Calculated properties

* hydrogen loss from adsorbed CH₃CH(CH₃)NCHCHNC(CH₃)CH₃ (CH₃CH(CH₃)NCHCHNC(CH₃)CH₃* → CH₃CH(CH₃)NCHCHNC(CH₂)CH₃* + H*) on the Ni/Si-terminated NiSi(010) slab with bulk axes b < a < c: harmonic transition-state theory on RPBE//rev-vdW-DF2 (remark: may include a sideways shift of the top layer, which this method favours) log10 of the forward rate constant in s⁻¹ at 200 °C 3.8, log10 of the forward rate constant in s⁻¹ at 300 °C 5.4, log10 of the forward rate constant in s⁻¹ at 400 °C 6.6, log10 of the backward rate constant in site⁻¹ s⁻¹ at 300 °C and unit coverages 0.2